We ran LAK on r2SCAN geometries on an In atom (with a share of the trapped electrons; neighbours O at 2.15, 2.15, 2.22, 2.23 and 2.50 Å; nearest metal In at 2.98 Å; 2.0 Å from the defect) at an O vacancy with one H 4.1 Å away (charge -1; as H on metal; the missing O was bonded to 2 Ga and 1 Zn; the metals nearest to the vacant site are In at 2.0 Å, In at 2.1 Å, In at 2.4 Å, Ga at 2.8 Å and Ga at 3.5 Å) in amorphous InGaZnO4 (remark: such values missed their lab check, which had only other elements; a learned potential made the glass; it may ionize in a larger cell; metals trap two of the electrons, and in HSE06 such forms are almost never as stable as charge +1) and found that its ¹¹⁵In quadrupolar coupling constant C_Q is 160 MHz and its EFG asymmetry parameter η is 0.72. We ran HSE06 on r2SCAN geometries on an In atom (bonded to 6 O; to 5 O without the defect; 3.05 Å from the defect) at an O vacancy with one H 3.4 Å away (charge -1; as H on metal; the missing O was bonded to 3 In and 1 Zn; the metals nearest to the vacant site are In at 1.7 Å, Zn at 2.0 Å, Zn at 2.2 Å, Zn at 2.7 Å and Zn at 3.0 Å) in amorphous ternary oxide containing indium and zinc in a mole ratio of 1 to 3 (remark: such values missed their lab check, which had only other elements; a learned potential made the glass; it may ionize in a larger cell; metals trap two of the electrons, and in HSE06 such forms are almost never as stable as charge +1) and found that its ¹¹⁵In quadrupolar coupling constant C_Q is 283 MHz. When an In atom (neighbours O at 2.10, 2.13, 2.17 and 2.20 Å; H at 1.87 Å; nearest metal Ga at 3.24 Å; 1.86 Å from the defect) at an O vacancy holding one H (charge +1; as H on metal; the missing O was bonded to 3 In and 1 Zn; nearest metals In at 2.2 Å, In at 2.5 Å, Zn at 2.5 Å, In at 2.5 Å and In at 3.0 Å) in amorphous mixed oxide of indium, gallium and zinc in the atomic proportions 1:3:6 is calculated with HSE06 on r2SCAN geometries (remark: such values missed their lab check, which had only other elements; a learned potential made the glass), the ¹¹⁵In quadrupolar coupling constant C_Q is 183 MHz and the EFG asymmetry parameter η is 0.82. We ran DFT (r2SCAN) on an In atom (bonded to 6 O at 2.14 to 2.28 Å) (the lower in coupling of 2 such) in amorphous ternary oxide containing indium and zinc in a mole ratio of 2 to 1 (defect-free quenched configuration #6) (remark: such values missed their lab check, which had only other elements; a learned potential made the glass) and found that its ¹¹⁵In quadrupolar coupling constant C_Q is -134 MHz and its EFG asymmetry parameter η is 0.31. We ran DFT (r2SCAN) on an In atom (bonded to 6 O at 2.08 to 2.47 Å) in amorphous mixed oxide of indium, gallium and zinc in the atomic proportions 2:3:1 (defect-free quenched configuration #8) (remark: such values missed their lab check, which had only other elements; a learned potential made the glass) and found that its ¹¹⁵In quadrupolar coupling constant C_Q is -252 MHz and its EFG asymmetry parameter η is 0.60. We ran DFT (r2SCAN) on an In atom (bonded to 5 O; 3.35 Å from the defect) at interstitial H (charge -1; as H on metal; nearest metals In at 1.9 Å, In at 2.1 Å, In at 2.9 Å, In at 3.3 Å and In at 3.4 Å) in amorphous In2O3 (remark: such values missed their lab check, which had only other elements; a learned potential made the glass; usually not the lowest form at this charge) and found that its ¹¹⁵In quadrupolar coupling constant C_Q is 185 MHz and its EFG asymmetry parameter η is 0.63. When an In atom (bonded to 6 O at 2.09 to 2.31 Å) in amorphous ternary oxide containing indium and zinc in a mole ratio of 1 to 5 (defect-free quenched configuration #5) is calculated with HSE06 on r2SCAN geometries (remark: such values missed their lab check, which had only other elements; a learned potential made the glass), the ¹¹⁵In quadrupolar coupling constant C_Q is 203 MHz. When an In atom (bonded to 5 O; to 4 O without the defect; 3.64 Å from the defect) at an O vacancy (charge 0; the missing O was bonded to 4 In; nearest metals In at 1.8 Å, In at 1.9 Å, In at 1.9 Å, In at 3.6 Å and In at 3.7 Å) in amorphous mixed oxide of indium, gallium and zinc in the atomic proportions 5:1:3 is calculated with HSE06 on r2SCAN geometries (remark: such values missed their lab check, which had only other elements; a learned potential made the glass; the sign means little, as η is near 1), the ¹¹⁵In quadrupolar coupling constant C_Q is 209 MHz. We ran LAK on r2SCAN geometries on an In atom (bonded to 6 O; 2.77 Å from the defect) at an O vacancy with one H 2.6 Å away (charge -1; as H on metal; the missing O was bonded to 1 In and 2 Ga; the metals nearest to the vacant site are Ga at 1.4 Å, In at 1.9 Å, Ga at 2.1 Å, Zn at 3.1 Å and Ga at 3.4 Å) in amorphous mixed oxide of indium, gallium and zinc in the atomic proportions 1:4:1 (remark: such values missed their lab check, which had only other elements; a learned potential made the glass; metals trap two of the electrons, and in HSE06 such forms are almost never as stable as charge +1) and found that its ¹¹⁵In quadrupolar coupling constant C_Q is 168 MHz. We ran HSE06 on r2SCAN geometries on an In atom (bonded to 5 O; 3.91 Å from the defect) at an O vacancy holding two H (charge 0; as two H on metals; the missing O was bonded to 1 In, 1 Ga and 1 Zn; nearest metals Ga at 1.8 Å, Zn at 1.9 Å, In at 2.2 Å, Ga at 3.2 Å and Ga at 3.5 Å) in amorphous In-Ga-Zn oxide (In:Ga:Zn = 3:2:1) (remark: such values missed their lab check, which had only other elements; a learned potential made the glass) and found that its ¹¹⁵In quadrupolar coupling constant C_Q is -162 MHz. When an In atom (with a share of the trapped electrons; neighbours O at 2.12, 2.14, 2.16, 2.18 and 2.20 Å; nearest metal Ga at 3.04 Å; 2.37 Å from the defect) at an O vacancy (charge 0; the missing O was bonded to 3 In and 1 Ga; nearest metals In at 1.7 Å, In at 2.0 Å, In at 2.4 Å, Ga at 2.4 Å and Ga at 3.4 Å) in amorphous In-Ga oxide (In:Ga = 1:1) is calculated with DFT (r2SCAN) (remark: such values missed their lab check, which had only other elements; a learned potential made the glass), the ¹¹⁵In quadrupolar coupling constant C_Q is 268 MHz and the EFG asymmetry parameter η is 0.20. We ran LAK on r2SCAN geometries on an In atom (bonded to 5 O; 3.69 Å from the defect) at an O vacancy holding two H (charge +2; as one H on metal and a hydroxyl; the missing O was bonded to 3 Ga; nearest metals Ga at 2.0 Å, Ga at 2.1 Å, Ga at 2.3 Å, Ga at 2.8 Å and Ga at 3.1 Å) in amorphous ternary oxide containing indium and gallium in a mole ratio of 1 to 2 (remark: such values missed their lab check, which had only other elements; a learned potential made the glass) and found that its ¹¹⁵In quadrupolar coupling constant C_Q is 111 MHz.